amorphous ternary oxide containing indium and zinc in a mole ratio of 1 to 1, O atom (bonded to 3 In and 1 Zn; 3.46 Å from the defect) at an O vacancy (charge 0; the missing O was bonded to 1 In and 2 Zn; nearest metals In at 1.2 Å, Zn at 1.8 Å, Zn at 1.8 Å, In at 3.4 Å and Zn at 3.5 Å)
functional: LAK on r2SCAN geometries
remark: such values missed their lab check; a learned potential made the glass
¹⁷O QCC (C_Q): -2.45 MHz

homogeneous gas-phase silylation step HfI4 + SiHCl3 → Hf(SiCl3)I3 + HI
functional: ωB97X-D3(BJ)
entropy of activation at 298 K with respect to the free reactants (singlet channel, 1 bar standard state): -162.7 J/(mol K)
change in zero-point energy on going from the free reactants to the singlet transition state: -7.2 kJ/mol

beta-silicon nitride, iridium dopant on a silicon site, charge 0, spin 1/2, about Cs symmetry, nucleus: Si with 4 N at 1.71 to 1.76 Å, 2.97 Å from the atom with the most spin, mean of 2 alike
functional: DD-PBE0 on HSE06 geometries
remark: the isotropic part lacks core polarization
²⁹Si a_iso: -14.7 MHz
silicon-29 dipolar hyperfine coupling constant (A∥ − A_iso)/2: -1.15 MHz

wurtzite-type ZnO with cadmium substituted on 8.33% of the cation sites, (0001) thin film under -2% biaxial strain, one quasirandom Zn44Cd4O48 supercell
functional: PBEsol
remark: not checked against measurements; the gap is narrow, which makes responses unsure
ε11^S (static, ⊥ c): 10.36
static dielectric constant along c at fixed strain: 11.02

hydroxyl-covered β-Ga2O3(010) surface bearing 5.8 terminal and 5.8 bridging OH groups nm⁻², reaction O-H* + Sn(OMe)4 → O-Sn(OMe)3* + MeOH (first ligand exchange), A = 1.37 nm² per surface cell
functional: r2SCAN+rVV10
remark: this method missed its lab check on barriers; a higher saddle may lie on the way; other bonds change too
activation energy from the adsorbed state: 1.59 eV

Si3H8* dissociation to SiH3SiH2* and SiH3* on the Si-terminated NbSi2(10-12) surface at a precoverage of 6.5 Br nm⁻², in-plane cell area 1.53 nm²
functional: optB88-vdW//rev-vdW-DF2
remark: not checked against measurements; the surface itself rearranges; an adsorbed state may be short-lived; the layer rearranges into a higher form than its reference, and a lower one may exist
energy of reaction with all species adsorbed separately: -0.07 eV

amorphous ternary oxide containing indium and zinc in a mole ratio of 2 to 1, O atom (bonded to 3 In and 1 Zn; 2.97 Å from the defect) at two interstitial H from a split H2 (charge 0; as one H on metal and a hydroxyl; the metals nearest to either H are Zn at 1.7 Å, In at 2.1 Å, In at 2.6 Å, In at 2.8 Å and In at 2.9 Å)
functional: r2SCAN
remark: such values missed their lab check; a learned potential made the glass
¹⁷O QCC (C_Q): 3.18 MHz
asymmetry ηQ of the quadrupole coupling tensor: 0.42

pristine bixbyite-type In2O3(111), O atom (bonded to H and C, and to In of the surface; donating an H bond to O) of intact adsorbed EtOH, adsorbate coverage of 0.56 per nm²
functional: HSE06 ΔSCF on r2SCAN+rVV10 geometries
O 1s BE (vs. E_vac of the adsorbate-free surface, one-point calibration to experiment): 538.04 eV
O 1s core-level shift with respect to the substrate line: 3.14 eV